Computed values

formula	symmetry	system	functional	remark	result	lab value
Ni<sub>6</sub>Zn<sub>2</sub>N	Fm-3m, No. 225	-	PET-OMat-S (machine-learned potential)	without LO-TO splitting	highest zone-center phonon frequency 601 cm-1	-
CaNiGa<sub>2</sub>(001) slab	Cmcm, No. 63	slab thickness = 6.9 Å	DFT (PBEsol)	-	work function 3.97 eV	-
ScCoGa3	Pm-3m	-	HISS	-	density of states within about 0.4 eV of the Fermi level 0.249 states/eV per atom	-
CrGaB2O6	R-3, No. 148	Zn dopant on a B site, on 1 of 8 sublattice sites	PBEsol+U	-	net spin moment of the cell 11 μB; largest spin moment on one atom 2.896 μB	-
Te	P212121	Bi substituting for Te (site 2 of 4), 1 in 32	DFT (LDA)	-	calculated widest gap near the Fermi level 0.469 eV; calculated gap between filled and empty levels 0.000 eV	undoped Te (P3121): band gap 0.34 eV (bulk)
H<sub>2</sub>PbAlO<sub>2</sub>F<sub>3</sub>	P-1, No. 2	neutral fluorine self-interstitial (F<sub>i</sub>), 36-atom simulation cell, with respect to the elemental phases	hybrid DFT (HSE06)	-	formation energy 0.32 eV	-
RuRh4Pt4	I4/mmm	(100) surface, 12.2 Å film	hybrid DFT (HSE06)	-	density of states within about 0.2 eV of the Fermi level 0.842 states/eV per atom	-
Ca<sub>3</sub>PtGa<sub>3</sub>Sn<sub>2</sub>	P31m, No. 157	zinc replacing tin (ZnSn), substitution level 1/6	PET-MAD-S 1.6 (machine-learned potential)	-	substitution energy 0.49 eV	-
Ba<sub>2</sub>NbSnO<sub>6</sub>	Fm-3m, No. 225	-	DFT (r2SCAN)	-	calculated band gap 0.00 eV	-
ScNi<sub>2</sub>Al<sub>3</sub>	P6<sub>3</sub>/mmc, No. 194	neutral aluminum vacancy defect (VAl) (4-fold site), 48-atom host supercell	MVS	-	density of states within about 0.4 eV of the Fermi level 0.377 states/eV per atom	-
Ag2CrGaF8	Cmmm	(010) surface, 3.8 Å film	DFT (LDA)	-	net magnetic moment 0.25 μB/atom	-
spinel CdAl2O4	Fd-3m	-	MACE-MPA-0 (machine-learned potential)	-	volume 10.8 Å³/atom	-
Ta<sub>2</sub>WGe<sub>3</sub>Si<sub>3</sub>	C2, No. 5	-	PET-MAD-S 1.6 (machine-learned potential)	-	lowest optical phonon at the zone centre (negative if imaginary) 125.9 cm⁻¹	-
Sc<sub>2</sub>HfPd<sub>3</sub>Ge<sub>3</sub>	Amm2, No. 38	-	vdW-DF3-opt2	-	density of states within about 0.2 eV of the Fermi level 0.633 states/eV per atom	-
VTe2	P-3m1	Mn substituting for V, 1 in 9	hybrid DFT (HSE06)	-	density of states within about 0.4 eV of the Fermi level 0.316 states/eV per atom; spin polarisation near the Fermi level 24.78 %; net spin moment of the cell 15.29 μB; largest spin moment on one atom 3.876 μB	-
Mg<sub>2</sub>ScSn<sub>3</sub>	Cmmm, No. 65	-	DFT (r2SCAN)	-	volume 22.9 Å³/atom	-
Sc<sub>2</sub>IrPt(110) slab	P4/mmm, No. 123	slab thickness = 4.5 Å	DFT (r2SCAN)	-	work function 3.68 eV	-
BeCdSe<sub>2</sub>(100) slab	Pmn2<sub>1</sub>, No. 31	slab thickness = 9.7 Å	hybrid DFT (HSE06)	-	ionization energy 6.39 eV	-
Mg<sub>3</sub>HfIn<sub>4</sub>	C2/m, No. 12	zinc replacing indium (ZnIn), substitution level 1/16	vdW-DF-cx	doubtful: it includes the strain energy of another functional's geometry	substitution energy -0.06 eV	-
(100)-oriented RbMoPO5Cl surface	P4/nmm, tetragonal	12.9 Å thin film	SOGGA	-	largest spin moment on one atom 0.829 μB	-
AgAu<sub>4</sub>Sn	C2/m, No. 12	-	WC	-	formation energy -0.07 eV/atom	-
NbCo<sub>4</sub>Ag	F-43m, No. 216	neutral oxygen interstitial (O<sub>i</sub>), 24-atom host supercell	HISS	-	density of states within about 0.4 eV of the Fermi level 0.273 states/eV per atom; spin polarisation near the Fermi level 0.90 %; net spin moment of the cell 24 μB; largest spin moment on one atom 2.129 μB	-
La<sub>6</sub>Sn<sub>2</sub>Te<sub>3</sub>S	P-1, No. 2	strontium replacing lanthanum (SrLa) (next to 2 S, 1 Sn and 3 Te), substitution level 1/18	DFT (r2SCAN)	-	substitution energy -0.02 eV	-
Cu<sub>3</sub>Si<sub>2</sub>(0001) slab	R-3m, No. 166	slab thickness = 9.8 Å	hybrid DFT (HSE06)	-	calculated band gap 0.00 eV	-